Computed values

When rhombohedral Nb3Mo(PO4)6 (R3) is calculated with r²SCAN+U shifted to the HSE06 gap, the refractive index at long wavelengths is 1.90, the electronic permittivity is 3.61, the refractive index at 589 nm is 1.88, the birefringence at long wavelengths is 0.014, the birefringence at 589 nm is 0.104 and the onset of direct absorption at 1 per μm is 1.74 eV. When orthorhombic Cu2FeGeS4 (Pmn2_1) is calculated with HSE06, the calculated least direct gap is 2.08 eV.